cooperite (PtS), Na_Pt, on 1 of 16 sublattice sites by PET-MAD-S 1.6 (machine-learned potential) => substitutional energy -0.11 eV
Al2Cu4Ti3 [#164], Ga_Al, on 1 of 8 sublattice sites by BEEF-vdW (remark: doubtful: it includes the strain energy of another functional's geometry) => substitutional energy 0.22 eV